## reaction of Sc(CH3CH(CH2)CH3)I2* with H* to form ScI2* and CH3CH(CH3)CH3* on Al/Sc-terminated Al3Sc(111)
RPBE//rev-vdW-DF2 results
remark: the saddle is only one stage's, and another may be higher; DFT didn't follow the whole path
activation barrier from the separately adsorbed reactants: 0.71 eV

## orthorhombic LuSi (Cmcm, #63), hop of a host Lu atom into an adjacent Lu vacancy, jump distance 3.75 Å, fractional displacement (0, 0, -1)
r2SCAN + a wind-force scattering model results
remark: this method missed its lab check; its sign is often wrong in transition metals
electron-wind coefficient K, the wind's effective charge times the resistivity (negative if pushed along the electron flow) (current along the jump): -213 μΩ cm